Simulation summary

Q: What does r²SCAN give for Mo4Pt (space group R-3m)?
A: The ρ_ph(300 K) in the ab plane is 30.63 μΩ·cm, the c-axis ρ_e-ph at 300 K is 21.68 μΩ·cm, the electron-phonon mass enhancement parameter λ is 0.537 and the electronic mean free path ℓ at 300 K is 4.391 nm.

Q: What does r²SCAN give for Ta2SiP (space group P4mm)?
A: The ρ_ph(300 K) in the ab plane is 22.39 μΩ·cm, the electron-phonon mass enhancement parameter λ is 0.537 and the electronic mean free path ℓ at 300 K is 5.105 nm.

Q: What does r²SCAN give for hcp Rh (space group P63/mmc)?
A: The ρ_ph(300 K) in the ab plane is 10.83 μΩ·cm, the c-axis ρ_e-ph at 300 K is 7.181 μΩ·cm, the electron-phonon mass enhancement parameter λ is 0.543 and the electronic mean free path ℓ at 300 K is 4.753 nm.
In experiments on Rh (Fm-3m), the resistivity is 4.7 μΩ cm (293 K, pure, annealed), the resistivity is 4.5 μΩ cm (electrical conductivity) and the electron–phonon coupling constant is 0.27 (empirical, from tunnelling, Tc and specific heat).

Q: What does r²SCAN give for Nb4ZnSiC2 (space group P-6m2)?
A: The ρ_ph(300 K) in the ab plane is 81.28 μΩ·cm, the c-axis ρ_e-ph at 300 K is 100.1 μΩ·cm, the electron-phonon mass enhancement parameter λ is 0.477 and the electronic mean free path ℓ at 300 K is 4.007 nm.

Q: What does r²SCAN give for MgSc2Zr (space group P4/mmm)?
A: The ρ_ph(300 K) in the ab plane is 45.57 μΩ·cm, the c-axis ρ_e-ph at 300 K is 104.3 μΩ·cm, the electron-phonon mass enhancement parameter λ is 0.552 and the electronic mean free path ℓ at 300 K is 4.717 nm.

Task: estimate the r²SCAN result for BaAg2PtSi (space group I4mm).
Answer: ρ_ph(300 K) in the ab plane 58.69 μΩ·cm, c-axis ρ_e-ph at 300 K 64.49 μΩ·cm, electron-phonon mass enhancement parameter λ 0.854 and electronic mean free path ℓ at 300 K 3.439 nm

Task: estimate the r²SCAN result for Hf4CN3 (space group P-3m1).
Answer: ρ_ph(300 K) in the ab plane 31.48 μΩ·cm, c-axis ρ_e-ph at 300 K 15.54 μΩ·cm, electron-phonon mass enhancement parameter λ 0.476 and electronic mean free path ℓ at 300 K 7.031 nm

Task: estimate the r²SCAN result for Mg4IrPtSi2 (space group P-6m2) (on the lattice of Mg4IrPtAl2).
Answer: ρ_ph(300 K) in the ab plane 6.946 μΩ·cm, electron-phonon mass enhancement parameter λ 0.189 and electronic mean free path ℓ at 300 K 22.71 nm